DFT results

Task: estimate the RPBE result for the jump of one host Zr atom into a neighboring Zr vacancy in Zr2Si (I4/mcm) (3.53 Å jump with fractional vector 0.18, -0.5, 0) (remark: not checked against measurements; not relaxed in its magnetic state).
Answer: migration barrier 2.82 eV

Q: What does DFT-r2SCAN give for the jump of one solute Si atom into a neighboring Ru vacancy in Ru (P63/mmc) (2.64 Å jump with fractional vector 0.33, 0.67, 0.5) (remark: not checked against measurements)?
A: The migration barrier is 0.62 eV.

Task: estimate the RPBE result for the exchange of a host Lu atom with a neighboring Lu vacancy in cubic Al3Lu (Pm-3m) (4.16 Å hop along (1, 0, 0) in fractional coordinates) (remark: not checked against measurements; another atom leaves its site on the way).
Answer: migration barrier 3.73 eV

Q: What does DFT-PBEsol give for the impurity-diffusion jump of one tin atom into a neighboring silver vacancy in cubic metallic silver (Fm-3m) (2.9 Å hop along (0, 0.5, 0.5) in fractional coordinates) (remark: not checked against measurements)?
A: The migration barrier is 0.50 eV.

Task: estimate the DFT-PBEsol result for the jump of one host Al atom into a neighboring Al vacancy in Re2Al (I4/mmm) (4.22 Å jump with fractional vector -1, 1, 0) (remark: not checked against measurements).
Answer: migration barrier 8.19 eV

Q: What does DFT-r2SCAN give for the exchange of a host Ni atom with a neighboring Ni vacancy in cubic trinickel silicide (Pm-3m) (2.45 Å hop along (0.5, 0, 0.5) in fractional coordinates) (remark: not checked against measurements; not relaxed in its magnetic state)?
A: The migration barrier is 1.14 eV.

Q: What does DFT-PBEsol give for the exchange of a host Ca atom with a neighboring Ca vacancy in orthorhombic calcium monosilicide (Cmcm) (3.55 Å hop along (0, 0.28, -0.5) in fractional coordinates) (remark: not checked against measurements)?
A: The migration barrier is 1.18 eV.

Q: What does DFT-PBEsol give for the jump of one host Al atom into a neighboring Al vacancy in Al3Li (Pm-3m) (2.83 Å jump with fractional vector 0, 0.5, 0.5) (remark: not checked against measurements)?
A: The migration barrier is 0.64 eV.

Q: What does DFT-PBEsol give for the exchange of a host Si atom with a neighboring Si vacancy in hexagonal niobium disilicide (P6222) (2.84 Å hop along (0.32, -0.37, 0) in fractional coordinates) (remark: not checked against measurements)?
A: The migration barrier is 0.54 eV.

Q: What does RPBE give for the exchange of a host Al atom with a neighboring Al vacancy in orthorhombic HfAl (Cmcm) (4.27 Å hop along (0, 0, 1) in fractional coordinates) (remark: not checked against measurements; another atom leaves its site on the way)?
A: The migration barrier is 4.81 eV.

Q: What does DFT-r2SCAN give for the exchange of a host Pd atom with a neighboring Pd vacancy in hexagonal dipalladium silicide (P-62m) (Pd(3f) → Pd(3g), d = 2.85 Å, Δr = (0.26, 0.39, 0.5) in fractional coordinates) (remark: not checked against measurements; the crystal distorts easily, so it may depend on the cell; may depend on the cell's size; another atom leaves its site on the way)?
A: The migration barrier is 0.86 eV and the reverse migration barrier is 0.85 eV.

Task: estimate the RPBE result for the jump of one host Si atom into a neighboring Si vacancy in RhSi (Pnma) (2.66 Å jump with fractional vector -0.37, -0.5, 0.11) (remark: not checked against measurements).
Answer: migration barrier 1.09 eV

Task: estimate the DFT-PBEsol result for the jump of one host Al atom into a neighboring Al vacancy in IrAl (Pm-3m) (2.99 Å jump with fractional vector 1, 0, 0) (remark: not checked against measurements).
Answer: migration barrier 2.40 eV

Q: What does DFT-r2SCAN give for the exchange of a host Zr atom with a neighboring Zr vacancy in orthorhombic ZrAl (Cmcm) (3.36 Å hop along (0.5, -0.18, 0.5) in fractional coordinates) (remark: not checked against measurements)?
A: The migration barrier is 1.59 eV.

Task: estimate the RPBE result for the exchange of a host Ti atom with a neighboring Ti vacancy in orthorhombic titanium disilicide (Cmcm) (3.31 Å hop along (0, -0.21, 0.5) in fractional coordinates) (remark: not checked against measurements).
Answer: migration barrier 4.57 eV

Q: What does RPBE give for the exchange of a host Ir atom with a neighboring Ir vacancy in orthorhombic iridium monosilicide (Pnma) (3.04 Å hop along (0, -0.5, -0.41) in fractional coordinates) (remark: not checked against measurements; the crystal distorts easily, so it may depend on the cell; may depend on the cell's size)?
A: The migration barrier is 2.18 eV.

Task: estimate the RPBE result for the exchange of a host Si atom with a neighboring Si vacancy in orthorhombic dinickel silicide (Pnma) (3.11 Å hop along (-0.5, 0, 0.27) in fractional coordinates) (remark: not checked against measurements; may depend on the cell's size).
Answer: migration barrier 1.90 eV

Q: What does RPBE give for the exchange of a host Al atom with a neighboring Al vacancy in cubic Al2Sc (Fd-3m) (2.67 Å hop along (0, 0.25, 0.25) in fractional coordinates) (remark: not checked against measurements)?
A: The migration barrier is 0.48 eV.

Q: What does RPBE give for the exchange of a host Mo atom with a neighboring Mo vacancy in cubic Mo3Al (Pm-3n) (2.47 Å hop along (0.5, 0, 0) in fractional coordinates) (remark: not checked against measurements)?
A: The migration barrier is 1.42 eV.

Task: estimate the DFT-r2SCAN result for the jump of one solute Co atom into a neighboring Nb vacancy in Nb (Im-3m) (2.86 Å jump with fractional vector 0.5, 0.5, 0.5) (remark: not checked against measurements).
Answer: migration barrier 1.07 eV

Q: What does RPBE give for the impurity-diffusion jump of one cobalt atom into a neighboring iridium vacancy in cubic iridium (Fm-3m) (2.72 Å hop along (0, 0.5, 0.5) in fractional coordinates) (remark: not checked against measurements; the saddle point is unconfirmed)?
A: The migration barrier is 1.36 eV.

Task: estimate the DFT-PBEsol result for the impurity-diffusion jump of one cobalt atom into a neighboring gold vacancy in cubic gold (Fm-3m) (2.92 Å hop along (0, 0.5, 0.5) in fractional coordinates) (remark: not checked against measurements).
Answer: migration barrier 0.74 eV

Q: What does DFT-r2SCAN give for the impurity-diffusion jump of one vanadium atom into a neighboring rhodium vacancy in cubic metallic rhodium (Fm-3m) (2.69 Å hop along (0, 0.5, 0.5) in fractional coordinates) (remark: not checked against measurements; not relaxed in its magnetic state)?
A: The migration barrier is 1.60 eV.

Q: What does DFT-PBEsol give for the exchange of a host Zr atom with a neighboring Zr vacancy in hexagonal Zr4Al3 (P6/mmm) (atom leaves Zr site 2e for Zr site 2d, 3.4 Å away, moving by (0.33, 0.67, 0.24) in direct coordinates) (remark: not checked against measurements)?
A: The migration barrier is 1.63 eV and the reverse migration barrier is 3.00 eV.